DFT results

At the PBE0-D3(BJ)/SMD//B3LYP-D4 level, the aqueous cleavage of the Si-Si bond of SiH3-SiH3 (a cluster model of silicon) by NH3 (3 further explicit waters, etchant at 1 mol/L, direct path with no adduct) (remark: this method missed its lab check) shows a Gibbs free energy of association of the separated reactants into the reactant complex at 25 °C of 28.2 kJ/mol, a free energy at 25 °C of the bond-cleaved intermediate with a new group on the centre, relative to the isolated reactants of 130.7 kJ/mol, a Gibbs energy ΔG at 25 °C of transition state 2 (2 hydrogen transfers) referenced to infinitely separated reactants of 138.7 kJ/mol and a Gibbs energy ΔG of the post-reactive complex relative to the reactants at infinite separation (25 °C) of -21.1 kJ/mol.
According to PBE0-D3(BJ)/SMD//B3LYP-D4, the aqueous cleavage of the Si-B bond of SiH2(OH)-BH3⁻ (a cluster model of boron-doped silicon) by F⁻ (with 3 extra water molecules treated explicitly, 1 mol L⁻¹ etchant, direct pathway involving no adduct) (remark: this method missed its lab check; continuum solvation is poor at so high a charge) has a Gibbs free energy of association of the separated reactants into the reactant complex at 25 °C of 22.8 kJ/mol, a relative Gibbs free energy of transition state 1 (H transfer, 25 °C, separated reactants = 0) of 146.7 kJ/mol, a ΔG(INT) vs. separated reactants (bond intact, 25 °C) of 79.9 kJ/mol, a Gibbs energy of the second transition state relative to the separated reactants (Si-F forms and Si-B breaks, 25 °C) of 97.5 kJ/mol and a Gibbs energy ΔG of the post-reactive complex relative to the reactants at infinite separation (25 °C) of -45.5 kJ/mol.
According to DLPNO-CCSD(T)/CBS//B3LYP-D4 plus ωB97M-V/SMD solvation, the aqueous cleavage of the Si-Si bond of Si(SiH3)(PH2)(OH)-SiH3 (a cluster model of silicon with phosphorus) by HF (plus 3 explicit H2O, etchant conc. 1 M, proceeding associatively) (remark: this method missed its lab check) has a Gibbs free energy of association of the separated reactants into the reactant complex at 25 °C of 26.9 kJ/mol, a free energy of TS1 with respect to the isolated reactants at 25 °C (Si–F formation with 2 H transfers) of 75.3 kJ/mol, a ΔG(separated reactants → intermediate adduct) at 25 °C of 57.0 kJ/mol, a ΔG(25 °C) for separated reactants → TS2 (2 H transfers accompanying Si–Si cleavage) of 104.8 kJ/mol and a Gibbs energy ΔG of the post-reactive complex relative to the reactants at infinite separation (25 °C) of -87.3 kJ/mol.
At the ωB97M-V/SMD//B3LYP-D4 level, the aqueous cleavage of the In-O bond of In(OH)2(H2O)-OSi(OH)3 (a cluster model of a silicate of In) by F⁻ (3 further explicit waters, etchant at 1 mol/L, a path on which the metal first binds the new group) (remark: this method missed its lab check; includes the metal's uptake of water; the metal may hold too few waters; forms with a further bridge, which can be much lower, were left out) shows a Gibbs free energy of association of the separated reactants into the reactant complex at 25 °C of -9.2 kJ/mol, an activation free energy from the separated reactants to the first transition state (In–F bond formation) at 25 °C of 6.5 kJ/mol, a Gibbs free energy at 25 °C of intermediate Int1 (after the metal binds a new ligand other than water, before bond cleavage) referenced to the infinitely separated reactants of -32.2 kJ/mol, a Gibbs energy ΔG at 25 °C of transition state 2 (2 hydrogen transfers) referenced to infinitely separated reactants of 6.4 kJ/mol, a ΔG(separated reactants → Int2) at 25 °C, with the bond still intact and a new ligand other than water on the metal of -12.0 kJ/mol and a Gibbs free energy of TS3 (In-O bond cleavage) relative to the separated reactants at 25 °C of 2.1 kJ/mol.
At the DLPNO-CCSD(T)/CBS//B3LYP-D4 plus ωB97M-V/SMD solvation level, Ga–P bond scission in Ga(OH)2(H2O)-PH2, a molecular model of GaP, via acidic hydrolysis with H3O⁺ in water (1 further explicit water, etchant at 1 mol/L, hydrolysis) (remark: this method missed its lab check; includes the metal's uptake of water; the metal may hold too few waters; with so few waters the separated reactants lie too high, so the etchant seems too reactive) shows a Gibbs free energy of association of the separated reactants into the reactant complex at 25 °C of -23.2 kJ/mol, a relative Gibbs free energy of transition state 1 (H transfer, 25 °C, separated reactants = 0) of 39.7 kJ/mol, a relative Gibbs free energy of the intermediate at 25 °C (bond not yet cleaved, nothing new on the metal centre apart from water, separated reactants = 0) of -9.2 kJ/mol and a Gibbs energy ΔG of the post-reactive complex relative to the reactants at infinite separation (25 °C) of -12.9 kJ/mol.
According to r2SCAN-D4/SMD//B3LYP-D4, HF-mediated Si–N bond breaking with H3O⁺ participation in the Si(NH2)F2-NH2 cluster model of SiN_x in aqueous media (3 extra explicit H2O, [preassociated etchant] = 1 M, associative mechanism) (remark: this method missed its lab check) has a Gibbs free energy of association of the separated reactants into the reactant complex at 25 °C of 11.1 kJ/mol, a free energy of intermediate 1 (adduct) at 25 °C with respect to the separated reactants of -59.2 kJ/mol, a Gibbs free energy change from the separated reactants to the second intermediate, an adduct, at 25 °C of -62.4 kJ/mol, a ΔG(separated reactants → adduct IM3) at 25 °C of -88.3 kJ/mol, a relative Gibbs energy of the third transition state (Si-O bond formation, 25 °C, separated reactants = 0) of -79.8 kJ/mol and a relative Gibbs energy of intermediate 4 (adduct, 25 °C, separated reactants taken as zero) of -140.3 kJ/mol.
At the LC-ωPBE-D3(BJ)/SMD//B3LYP-D4 level, the aqueous oxidation of the Si-As bond of SiH2(OH)-AsH2 (a cluster model of arsenic-doped silicon) by peracetic acid (extra explicit H2O: 3, etchant: 1 mol/L, reaction type: multistep oxidation) (remark: this method missed its lab check) shows a Gibbs free energy of association of the separated reactants into the reactant complex at 25 °C of 17.2 kJ/mol, a Gibbs energy of the first transition state relative to the separated reactants (As-O forms and O-O breaks, 25 °C) of 110.7 kJ/mol, a Gibbs energy of the first intermediate relative to the separated reactants (with the bond whole after the oxidant has split, 25 °C) of -252.2 kJ/mol, a Gibbs energy at 25 °C of the second transition state, where the silicon–oxygen bond forms, referenced to infinitely separated reactants of -234.0 kJ/mol, a Gibbs energy of the second intermediate relative to the separated reactants (adduct after the oxidant has split, 25 °C) of -262.8 kJ/mol and a Gibbs free energy of TS3 (Si-As bond cleavage) relative to the separated reactants at 25 °C of -239.3 kJ/mol.
At the ωB97M-V/SMD//B3LYP-D4 level, the aqueous cleavage of the Si-C bond of Si(OH)3-C(SiH3)3 (a cluster model of SiC or SiCO) by acid hydrolysis with H3O⁺ (3 further explicit waters, etchant at 1 mol/L, associative path) (remark: this method missed its lab check; probably too high, as the hydronium must stay beside the bond) shows a Gibbs free energy of association of the separated reactants into the reactant complex at 25 °C of 30.7 kJ/mol, an activation free energy from the separated reactants to the first transition state (Si–O bond formation) at 25 °C of 92.4 kJ/mol, a G_rel of TS2 (Si–C scission + 3 H transfers, 25 °C, zero at isolated reactants) of 176.6 kJ/mol and a Gibbs energy ΔG of the post-reactive complex relative to the reactants at infinite separation (25 °C) of -34.1 kJ/mol.